C30H25BBr3N6Tl (R3) / r2SCAN+rVV10 / n(Br 4p) per atom summed over filled states: 5.0 / DOS-weighted average of E − E_VBM over occupied Br 4p states: -2.70 eV
C25H25BrO5 (P1, #1) / r2SCAN+rVV10 / n(C 2p) per atom summed over filled states: 2.8 / DOS-weighted average of E − E_VBM over occupied C 2p states: -4.40 eV / n(H 1s) per atom summed over filled states: 0.7 / DOS-weighted average of E − E_VBM over occupied H 1s states: -5.03 eV / n(O 2p) per atom summed over filled states: 4.5 / DOS-weighted average of E − E_VBM over occupied O 2p states: -3.47 eV
Ba6AsS2I3 (C2/m, #12) / r2SCAN+rVV10 / n(S 3p) per atom summed over filled states: 5.4 / E_F-referenced center of mass of the occupied S 3p partial DOS: -4.01 eV / n(I 5p) per atom summed over filled states: 5.7 / E_F-referenced center of mass of the occupied I 5p partial DOS: -5.48 eV
CeInCl4 (C2/c, #15) / r2SCAN+U / n(Cl 3p) per atom summed over filled states: 5.4 / DOS-weighted average of E − E_VBM over occupied Cl 3p states: -2.89 eV